DFT results

Calculations on HgCu₂Ba₃O₆ (P4/mmm) with r2SCAN shifted to the HSE06 gap yield a zero-frequency electronic refractive index of 2.29, an ε_∞ of 5.23, a 589 nm refractive index of 2.60, an optical birefringence (λ → ∞) of 0.234, an optical birefringence at 589 nm of 0.570 and a photon energy hν at the 1 per micron onset of direct absorption of 2.70 eV. With r2SCAN+rVV10, we obtain for AuCs₆Cl₅ (C2/m) an average QTAIM charge of Cs of 0.84 e, an average QTAIM charge of Au of -0.78 e and an average QTAIM charge of Cl of -0.85 e. With r²SCAN, we obtain for Rh₂MnW (P4/mmm) an imaginary part of the interband dielectric function at 3 eV of 29 and an imaginary part of the interband dielectric function at 5 eV of 9.1. Calculations on Na₃CO₃F (R-3c) with r2SCAN shifted to the HSE06 gap yield a zero-frequency electronic refractive index of 1.48, an ε_∞ of 2.19, a 589 nm refractive index of 1.49, an optical birefringence (λ → ∞) of 0.110, an optical birefringence at 589 nm of 0.116 and an Abbe number V_d of 69.